near-interface Si vacancy in Si₄O₅N₂/Si(001), 5.0 Å into the Si from interface 2, at a site bonded to 4 Si
functional: DFT-HSE06
remark: one site in one model; the defect moves or rebonds away from this site; a nearby site is lower; a lower state of another sort isn't counted; this method missed its lab check; includes rebonding
vertical charge transition level above the Si VBM (charge 0 → -1): 1.34 eV
vertical charge transition level above the Si VBM (charge -1 → 0): 1.05 eV
total mass-weighted displacement, 0/-1: 13.0 amu^½ Å

Si3≡Si• dangling bond near the SiO₂/Si(001) interface, model 3, 0.9 Å on the silicon side of interface no. 2
functional: DFT-HSE06
remark: one site in one model; one charge is only metastable; this method failed its lab check
vertical charge transition level above the Si VBM (charge +1 → 0): 0.11 eV
reorganisation energy released in charge state 0 after vertical charge transition from +1: 0.23 eV
total mass-weighted displacement, +1/0: 2.1 amu^½ Å